Calculated properties

vdW-DF3-opt2 predicts that Mg3Zn3B2N6 (space group I4mm) (remark: doubtful: it includes the strain energy of another functional's geometry) has an energy of mixing from Mg3BN3 and Zn3BN3 in the P4/mmm structure of -21.47 meV/atom.
DFT (LDA) predicts that Mg2ZnBN3 (space group I4/mmm) (remark: doubtful: it includes the strain energy of another functional's geometry) has an energy of mixing from Mg3BN3 and Zn3BN3 in the P4/mmm structure of -19.59 meV/atom.